Simulation summary

We ran RPBE on the ThRhP (10-12) surface (space group P63/mmc) and found that its energy of carbon adsorption with the revised Perdew–Burke–Ernzerhof (RPBE) functional is 2.52 eV.
When the HoCuPb (10-12) surface (space group P63mc) is calculated with RPBE, the energy of carbon adsorption with the revised Perdew–Burke–Ernzerhof (RPBE) functional is 2.27 eV.
We ran RPBE on the TbRhP (0001) surface (space group P-6m2) and found that its energy of carbon adsorption with the revised Perdew–Burke–Ernzerhof (RPBE) functional is 2.73 eV.
When the Hf2Pd3Au3 (112) surface (space group P-4m2) is calculated with RPBE, the energy of carbon adsorption with the revised Perdew–Burke–Ernzerhof (RPBE) functional is 3.30 eV, the energy of oxygen adsorption with the revised Perdew–Burke–Ernzerhof (RPBE) functional is -0.81 eV and the ΔE_C* − ΔE_O* (RPBE) is 4.11 eV.
When the (010) surface of Nd2Rh3CuGe4 (space group C222) is calculated with RPBE, the energy of carbon adsorption with the revised Perdew–Burke–Ernzerhof (RPBE) functional is 3.09 eV, the adsorption energy of CH3 calculated with the RPBE functional is 0.67 eV and the energy of adsorption of C minus that of CH3 using the Hammer–Hansen–Nørskov revised PBE (RPBE) functional is 2.42 eV.
We ran RPBE on the Pt6Bi2P (001) surface (space group I4/mmm) and found that its energy of carbon adsorption with the revised Perdew–Burke–Ernzerhof (RPBE) functional is 3.54 eV, its adsorption energy of CH3 calculated with the RPBE functional is 1.12 eV and its energy of adsorption of C minus that of CH3 using the Hammer–Hansen–Nørskov revised PBE (RPBE) functional is 2.42 eV.
When the MoNi2P3 (0001) surface (space group P-3m1) is calculated with RPBE, the energy of carbon adsorption with the revised Perdew–Burke–Ernzerhof (RPBE) functional is 2.75 eV, the energy of oxygen adsorption with the revised Perdew–Burke–Ernzerhof (RPBE) functional is 0.03 eV and the ΔE_C* − ΔE_O* (RPBE) is 2.72 eV.
We ran RPBE on the Rh3Te8 (02-21) surface (space group R-3) and found that its energy of carbon adsorption with the revised Perdew–Burke–Ernzerhof (RPBE) functional is 3.87 eV, its adsorption energy of CH3 calculated with the RPBE functional is 1.11 eV and its energy of adsorption of C minus that of CH3 using the Hammer–Hansen–Nørskov revised PBE (RPBE) functional is 2.76 eV.
We ran RPBE on the Er2NiSb2 (001) surface (space group P-4m2) and found that its energy of carbon adsorption with the revised Perdew–Burke–Ernzerhof (RPBE) functional is 3.71 eV, its adsorption energy of CH3 calculated with the RPBE functional is 1.19 eV and its energy of adsorption of C minus that of CH3 using the Hammer–Hansen–Nørskov revised PBE (RPBE) functional is 2.52 eV.
When the MgCo2P2 (001) surface (space group I4/mmm) is calculated with RPBE, the energy of carbon adsorption with the revised Perdew–Burke–Ernzerhof (RPBE) functional is 3.10 eV, the adsorption energy of CH3 calculated with the RPBE functional is 0.38 eV and the energy of adsorption of C minus that of CH3 using the Hammer–Hansen–Nørskov revised PBE (RPBE) functional is 2.73 eV.
We ran RPBE on the NdNiBN (001) surface (space group P4/nmm) and found that its energy of carbon adsorption with the revised Perdew–Burke–Ernzerhof (RPBE) functional is 3.35 eV.
We ran RPBE on the ThFe2Ge2 (001) surface (space group I4/mmm) and found that its energy of carbon adsorption with the revised Perdew–Burke–Ernzerhof (RPBE) functional is 3.03 eV, its energy of oxygen adsorption with the revised Perdew–Burke–Ernzerhof (RPBE) functional is -1.80 eV and its ΔE_C* − ΔE_O* (RPBE) is 4.83 eV.